Computed values

compound & system & theory & remark & result \\
\hline
neutral Ge–O bond hydrolysis in Ge(OH)3–OGe(OH)3 (GeO2 cluster model) in water & 2 further explicit waters, in pure water, associative path & LC-ωPBE-D3(BJ)/SMD//B3LYP-D4 & this method missed its lab check & largest free energy barrier at 25 °C measured from the reactants or any preceding minimum 63.3 kJ mol⁻¹; log10 of the pseudo-first-order Eyring rate constant per bond in s⁻¹ at 25 °C in pure water 1.7 \\
wurtzite AlN with 16.7% Mg and 16.7% Ti on the cation sublattice & (0001) film at +1% biaxial strain, one quasi-random Al32Mg8Ti8N48 cell, lowest unconstrained path found for polarization reversal in 48 formula units & r2SCAN+rVV10 & not checked against measurements & ferroelectric switching energy barrier 65.0 meV per formula unit \\
amorphous indium-zinc oxide (1:5 In:Zn) & Zn atom (neighbours O at 1.95, 1.96, 1.99 and 2.05 Å; nearest metal Zn at 2.82 Å; 4.84 Å from the defect) at an O vacancy with one H 3.3 Å away (charge 0; as H on metal; the missing O was bonded to 4 Zn; the metals nearest to the vacant site are In at 1.8 Å, Zn at 2.0 Å, Zn at 2.1 Å, In at 2.5 Å and Zn at 3.4 Å) & HSE06 on r2SCAN geometries & not checked against measurements; a learned potential made the glass; it may ionize in a larger cell; the isotropic part lacks core polarization; this form is never the stable one in HSE06 & ⁶⁷Zn Fermi contact coupling constant 12.7 MHz; ⁶⁷Zn hyperfine tensor eigenvalue closest to zero 11.9 MHz; ⁶⁷Zn HFC tensor principal value of intermediate magnitude 12.2 MHz; zinc-67 principal hyperfine parameter A of largest magnitude 14.1 MHz \\
t-HfO2:Al (P42/nmc) with 12.5% Al on the cation sublattice and 3.12% charge-compensating V_O on the O sublattice & clamped to the polar phase's (111) plane at +2% biaxial strain, in its own lowest orientation, one quasi-random Hf28Al4O62 cell & r2SCAN+rVV10 & this method missed its lab check; the monoclinic phase is strongly distorted; the tetragonal cell is distorted, and is tetragonal only on average & energy relative to the monoclinic film -55.7 meV per formula unit \\
alpha-cristobalite SiO2 (101) surface, single silanol coverage 4.9 /nm² & reaction O-AlMeCl* + NH3 → O-AlCl(NH2)* + CH4 (co-reactant's ligand exchange; following O-H* + AlMe2Cl → O-AlMeCl* + CH4; the grafted Al is bonded to one O and one OH of the surface), 1.63 nm² cell & transition-state theory on rev-vdW-DF2//r2SCAN+rVV10 & r2SCAN+rVV10 missed its lab check on barriers & common logarithm of the barrier-crossing frequency per free site, in s⁻¹, from the gas at 1 Torr and 300 °C 0.7; common logarithm of the barrier-crossing frequency per free site, in s⁻¹, from the gas at 1 Torr and 400 °C 0.8; log10 of the rate constant in s⁻¹ from the adsorbed state at 100 °C -3.7; log10 of the rate constant in s⁻¹ from the adsorbed state at 200 °C -0.5; log10 of the rate constant in s⁻¹ from the adsorbed state at 300 °C 1.6; log10 of the rate constant in s⁻¹ from the adsorbed state at 400 °C 3.1 \\
TS of the protolysis W(NH2)F5(g) + NH3(g) → W(NH2)2F4(g) + HF(g) & singlet path & ωB97X-V & - & forming H–F bond length 1.00 angstrom; BO_Mayer(H–F) of the forming bond 0.76 \\
the reaction SiHN(C(CH3)(NCH3))(CH3)* → SiN(C(CH3)(NCH3))(CH3)* + H* on Co/Si-terminated CoSi2(110) & - & optB88-vdW//rev-vdW-DF2 & not checked against measurements & reaction energy at infinite separation of the adsorbed species -0.19 eV \\
amorphous gallium-zinc oxide (1:5 Ga:Zn) & O atom (bonded to 4 Zn; to 5 Zn without the defect; 3.63 Å from the defect) at interstitial H (charge -1; as a hydroxyl; nearest metals Zn at 2.3 Å, Zn at 2.3 Å, Ga at 2.4 Å, Zn at 2.4 Å and Zn at 2.6 Å) & HSE06 on r2SCAN geometries & such values missed their lab check; a learned potential made the glass; it may ionize in a larger cell; metals trap two of the electrons, and in HSE06 such forms are almost never as stable as charge +1 & electric quadrupole coupling constant C_Q of the O-17 nucleus -2.62 MHz \\